Calculated properties

Compound; Symmetry; Case; Method; Remark; Result
diamond-cubic Ge; Fd-3m; Ru on Ge's site, at the measured lattice, charge -1, spin 1/2, about C3v symmetry, nucleus: Ru with 4 Ge at 2.34 to 2.37 Å, part of the defect and with the most spin; DD-PBE0 on HSE06 geometries; sensitive to the k-mesh; Voronoi atomic spin population ρ 0.293 electrons
polar orthorhombic HfO₂; Pca2₁; O-site C neighboring Hf-site La, charge 0, spin 1/2, on the O site with 4 Hf at a mean 2.18 Å, about C1 symmetry, nucleus: La with 7 O at 2.28 to 2.77 Å and 1 C at 2.58 Å, part of the defect, 2.58 Å from the atom with the most spin; HSE; the electron may be partly the host's own; "Voronoi atomic spin population ρ 0.016 electrons; net p-electron spin within the atom's projector augmented-wave sphere 0.002 electrons; d contribution to the site's PAW-sphere spin magnetisation 0.006 electrons; Nf↑ − Nf↓ in the atom's PAW sphere 0.003 electrons"
diamond cubic Si; Fd3̄m; Au at a substitutional site neighboring the Fe interstitial, charge +1, spin 1, about Cs symmetry, nucleus: Si with 4 Si at 2.34 to 2.36 Å, 5.93 Å from the atom with the most spin; PBEsol on HSE06 geometries; "another electronic state than HSE06's; may be spin-contaminated"; Voronoi atomic spin population ρ -0.014 electrons
4H-SiC; -; Si-site Ta, 4H polytype, charge -1, spin 1, on the quasi-cubic site of Si, about C3v symmetry, nucleus: Si with 4 C at 1.88 to 1.90 Å, 4.54 Å from the atom with the most spin, mean of 3 alike; r²SCAN on HSE06 geometries; -; Voronoi atomic spin population ρ 0.002 electrons
hexagonal La₂O₃; -; La-site Hf neighboring interstitial O, charge 0, spin 1/2, about Cs symmetry, nucleus: Hf with 5 O at 2.00 to 2.11 Å, part of the defect, 3.32 Å from the atom with the most spin; HSE; this charge is never the stable one; "Voronoi atomic spin population ρ 0.000 electrons; d contribution to the site's PAW-sphere spin magnetisation -0.002 electrons"
zincblende GaP; F4̄3m; P-site O neighboring Ga-site Si, charge -1, spin 1/2, about C1 symmetry, nucleus: Ga with 4 P at 2.37 to 2.39 Å, 7.09 Å from the atom with the most spin; DD-PBE0 on HSE06 geometries; this charge is never the stable one; Voronoi atomic spin population ρ 0.037 electrons
sapphire (Al₂O₃); -; Al-site Hf neighboring Al-site Si, charge +1, spin 1/2, about C3 symmetry, nucleus: Hf with 6 O at 2.04 to 2.07 Å, part of the defect, 2.7 Å from the atom with the most spin; HSE; this charge is never the stable one; "Voronoi atomic spin population ρ 0.118 electrons; l = 0 projected spin population in the atom's PAW sphere 0.001 electrons; net p-electron spin within the atom's projector augmented-wave sphere 0.002 electrons; d contribution to the site's PAW-sphere spin magnetisation 0.099 electrons"